Calculated properties

compound, space group, theory, remark, result
ZrNiCuIn, F-43m, DFT (PBEsol), -, density of states within about 0.2 eV of the Fermi level 0.434 states/eV per atom; mean Fermi velocity 3.924 10⁵ m/s; shear modulus (Hill average) 57.87 GPa; Young's modulus (Hill average) 153.3 GPa; elastic constant C11 192.9 GPa; elastic constant C12 122.3 GPa
InGaTlSb3, Cc, DFT (PBEsol), -, bulk modulus 43 GPa
BaTeSeS, Pmm2, DFT (PBEsol), doubtful: the cell and its end members may not have kept one structure, energy of mixing from BaTeSe2 and BaTeS2 in the P4mm structure 13.52 meV/atom
TiMo5Ge2, P-4m2, HSE06 hybrid DFT, -, formation energy -0.3 eV/atom